Calculated properties

## Si, Zr_i center, charge +2, spin 1, about C3v symmetry, nucleus: Si with 4 Si at 2.35 to 2.36 Å, 4.54 Å from the atom with the most spin, mean of 6 alike
r2SCAN on HSE06 geometries results
net spin on the atom (in its Voronoi cell): 0.008 electrons

## 4H-SiC, In_Si center, 4H polytype, charge 0, spin 1/2, on the hexagonal site of Si, about C1 symmetry, nucleus: Si with 4 C at 1.85 to 1.89 Å, 1.85 Å from the atom with the most spin
PBEsol on HSE06 geometries results
net spin on the atom (in its Voronoi cell): 0.004 electrons

## alpha-quartz SiO2 (P3_221), (F_i–F_i) defect complex, charge -1, spin 1/2, about C1 symmetry, nucleus: O with 2 Si at 1.66 to 1.85 Å, with the most spin
r2SCAN on HSE06 geometries results
remark: this charge is never the stable one; HSE06, which gave the structure, may spread the hole too far
net spin on the atom (in its Voronoi cell): 0.520 electrons

## ferroelectric orthorhombic HfO2, C_O center, charge +1, spin 1/2, on the O site with 4 Hf at a mean 2.18 Å, about C1 symmetry, nucleus: Hf with 6 O at 2.02 to 2.35 Å and 1 C at 2.51 Å, 2.51 Å from the atom with the most spin
r2SCAN on HSE06 geometries results
remark: the electron may be partly the host's own
net spin on the atom (in its Voronoi cell): 0.037 electrons

## beta-Si3N4 (P63/m), N on Si's site, charge -2, spin 1/2, about C1 symmetry, nucleus: Si with 4 N at 1.72 to 1.77 Å, 2.8 Å from the atom with the most spin
HSE06 results
net spin on the atom (in its Voronoi cell): 0.015 electrons
net s spin on the atom (in its PAW sphere): 0.001 electrons
net p spin on the atom (in its PAW sphere): 0.004 electrons
net d spin on the atom (in its PAW sphere): 0.005 electrons